Co2Ni3Pt3 (Pm) | r2SCAN+rVV10 | magnetic moment per atom: 0.93 μB/atom
NaCl-type GaTe, -0.5% uniaxial strain parallel to [110] | HSE06 | calculated bandgap energy: 0.00 eV; vs experimental value: unstrained GaTe (layered, C2/m): band gap = 1.8 eV (0 K)